Simulation summary

Sc2BaTe4 (Pnma), barium vacancy defect (Vac_Ba), growth conditions giving the lowest defect formation energy
functional: r²SCAN+rVV10 with HSE06 band edges
formation energy with Fermi level at valence band top (charge 0): 1.12 eV
formation energy with Fermi level at valence band top (charge -1): 1.14 eV
formation energy with Fermi level at valence band top (charge -2): 1.21 eV

SrB2S4 (P21/c), boron interstitial (B_i), growth conditions giving the lowest defect formation energy
functional: r²SCAN with HSE06 band edges
formation energy with Fermi level at valence band top (charge +3): -0.66 eV
formation energy with Fermi level at valence band top (charge +2): 0.63 eV

InHgAsSe (R3m), selenium-on-arsenic antisite (Se_As), growth conditions giving the lowest defect formation energy
functional: r²SCAN+rVV10 with HSE06 band edges
remark: Its formation energy is below zero at every Fermi level, so either the crystal takes up this defect in bulk, or a competing phase that would limit it isn't listed
formation energy with Fermi level at valence band top (charge +1): -0.36 eV
formation energy with Fermi level at valence band top (charge 0): -0.16 eV

SiO2 (C2221), B on Si's site, in the growth that favours it most
functional: r²SCAN with HSE06 band edges
remark: further charges may be stable
formation energy with Fermi level at valence band top (charge 0): 1.55 eV
formation energy with Fermi level at valence band top (charge -1): 4.66 eV

A-type Dy2O3, Fe dopant on a Dy site, optimal growth conditions for forming the defect
functional: r²SCAN with HSE06 band edges
formation energy with Fermi level at valence band top (charge +3): -0.04 eV
formation energy with Fermi level at valence band top (charge +2): 0.16 eV
formation energy with Fermi level at valence band top (charge +1): 0.55 eV
formation energy with Fermi level at valence band top (charge 0): 1.59 eV
formation energy with Fermi level at valence band top (charge -1): 4.35 eV
formation energy with Fermi level at valence band top (charge -2): 9.16 eV

Li4GeO4 (Cmcm), Ge on Li's site, site 8e at 0.16 0 0, in the growth that favours it most
functional: r²SCAN with HSE06 band edges
remark: further charges may be stable
formation energy with Fermi level at valence band top (charge +3): -5.29 eV
formation energy with Fermi level at valence band top (charge +2): -2.69 eV
formation energy with Fermi level at valence band top (charge +1): -0.38 eV
formation energy with Fermi level at valence band top (charge 0): 4.53 eV
formation energy with Fermi level at valence band top (charge -1): 9.65 eV

PdBaS2 (Cmcm), palladium-on-barium antisite (Pd_Ba), growth conditions giving the lowest defect formation energy
functional: r²SCAN+rVV10 with HSE06 band edges
formation energy with Fermi level at valence band top (charge 0): 1.52 eV
formation energy with Fermi level at valence band top (charge -1): 2.86 eV
formation energy with Fermi level at valence band top (charge -2): 3.90 eV

ZnY2S4 (Pnma), lithium on the zinc site (Li_Zn), growth conditions giving the lowest defect formation energy
functional: r²SCAN with HSE06 band edges
remark: further charges may be stable
formation energy with Fermi level at valence band top (charge +1): 1.34 eV
formation energy with Fermi level at valence band top (charge 0): 1.23 eV
formation energy with Fermi level at valence band top (charge -1): 1.67 eV

PdZnSr2O5 (Cmc21), zinc-on-palladium antisite (Zn_Pd), in equilibrium with the host's decomposition products
functional: r²SCAN with HSE06 band edges
remark: further charges may be stable
formation energy with Fermi level at valence band top (charge 0): 2.49 eV
formation energy with Fermi level at valence band top (charge -1): 2.93 eV
formation energy with Fermi level at valence band top (charge -2): 3.69 eV

LiGeBO4 (I-4), Li vacancy, in the growth that favours it most
functional: r²SCAN with HSE06 band edges
remark: further charges may be stable
formation energy with Fermi level at valence band top (charge +1): 2.48 eV
formation energy with Fermi level at valence band top (charge 0): 2.27 eV
formation energy with Fermi level at valence band top (charge -1): 4.17 eV

BaGeSiS4 (P21/m), K on Ba's site, in the growth that favours it most
functional: r²SCAN+rVV10 with HSE06 band edges
remark: further charges may be stable
formation energy with Fermi level at valence band top (charge 0): 1.00 eV
formation energy with Fermi level at valence band top (charge -1): 1.73 eV

C6H5Cu2N5 (P21/c), phosphorus on the nitrogen site (P_N), defect on 4e at 0.36, 0.67, 0.88, at the chemical potentials of the phases the host would decompose to
functional: r²SCAN+rVV10 with HSE06 band edges
formation energy with Fermi level at valence band top (charge 0): 1.94 eV

MgGeN2 (Cm), oxygen on the nitrogen site (O_N), Wyckoff 2a, (x, y, z) = (0.44, 0, 0.8), μi fixed by the compound's decomposition products
functional: r²SCAN with HSE06 band edges
formation energy with Fermi level at valence band top (charge +1): -0.78 eV
formation energy with Fermi level at valence band top (charge 0): 1.94 eV

monoclinic Ga2CaO4, gallium interstitial (Ga_i), growth conditions giving the lowest defect formation energy
functional: r²SCAN with HSE06 band edges
remark: further charges may be stable
formation energy with Fermi level at valence band top (charge +3): -7.27 eV
formation energy with Fermi level at valence band top (charge +2): -4.12 eV
formation energy with Fermi level at valence band top (charge +1): -1.37 eV

ZrInCuSe3 (Cmcm), zirconium vacancy defect (Vac_Zr), growth conditions giving the lowest defect formation energy
functional: r²SCAN with HSE06 band edges
formation energy with Fermi level at valence band top (charge 0): 2.62 eV
formation energy with Fermi level at valence band top (charge -1): 2.62 eV
formation energy with Fermi level at valence band top (charge -2): 2.63 eV
formation energy with Fermi level at valence band top (charge -3): 2.64 eV
formation energy with Fermi level at valence band top (charge -4): 2.66 eV

sulvanite-type VCu3Te4, silicon on the vanadium site (Si_V), growth conditions giving the lowest defect formation energy
functional: r²SCAN+rVV10 with HSE06 band edges
formation energy with Fermi level at valence band top (charge 0): 1.33 eV
formation energy with Fermi level at valence band top (charge -1): 1.42 eV